Calculations on an O atom (bonded to 2 Ga and 1 Zn at 1.83 to 2.06 Å) in InGaZnO₄ in a low-density amorphous state at 5.53 g/cm³ (defect-free, quenched sample 8) with LAK on r2SCAN geometries (remark: such values missed their lab check; a learned potential made the glass) yield a C_Q (e²qQ/h) of ¹⁷O of 4.56 MHz.